Calculated properties

amorphous HfO$_{2}$ surface with an OH density of 6.7 nm⁻², (cyclopentadienyl)indium adsorbed, supercell area of 1.19 nm²
functional: transition-state theory on ωB97M-V//r²SCAN+rVV10
remark: not checked against measurements; one patch of a glass that a learned potential made
Arrhenius parameter E$_{a}$ of molecular desorption at 250 °C: 0.85 eV
base-10 logarithm of the rate constant for desorption of the intact molecule in s⁻¹ at 150 °C: 5.8
base-10 logarithm of the rate constant for desorption of the intact molecule in s⁻¹ at 250 °C: 7.7
base-10 logarithm of the rate constant for desorption of the intact molecule in s⁻¹ at 350 °C: 9.0
base-10 logarithm of the rate constant for desorption of the intact molecule in s⁻¹ at 450 °C: 9.9

bare copper(111), reaction [C4H9S]* + TiBr4 → Br* + [C4H9S]TiBr3 at a full inhibitor layer of butanethiol (bound by BuSH → C4H9S* + ½ H2; 6.1 per nm²), less one molecule per cell,, 1.48 nm² slab cell, gas phase at 10 Pa
functional: transition-state theory on r²SCAN+rVV10
remark: not checked against measurements; from a constrained structure, not a true saddle; the top may be a constrained point on the way into the layer; with estimated vibrations
Arrhenius activation energy of the surface reaction starting from the adsorbed state at 400 °C: 1.05 eV
base-10 logarithm of the Arrhenius A factor for reaction from the adsorbed precursor state in s⁻¹ at 400 °C: 13.1
base-10 logarithm of the unimolecular rate constant from the adsorbed state in s⁻¹ at 400 °C: 5.2
log10 of the reaction probability at 400 °C: -6.3

bare TiN(100), bis(ethylcyclopentadienyl)ruthenium adsorbed on a full inhibitor layer of methanesulfonic acid (bound by MeSO3H → CH3SO3* + ½ H2; 5.6 per nm²), less one molecule per cell,, 1.78 nm² cell
functional: optB88-vdW//r²SCAN+rVV10
remark: not checked against measurements
molecular ΔE$_{ads}$ (negative for binding): -1.06 eV

0.25 ML O(hcp)/Ru(0001) in the (2×2) phase, reaction HfCp(NMe2)3 → C11H22HfN3* + H* (by C-H scission, on the surface's metal atoms; HfCp(NMe2)3 = (cyclopentadienyl)tris(dimethylamido)hafnium), supercell area of 1.01 nm²
functional: optB88-vdW//r²SCAN+rVV10
remark: not checked against measurements
ΔE$_{rxn}$ (separated reactants → adsorbed products, surface annealed): -1.97 eV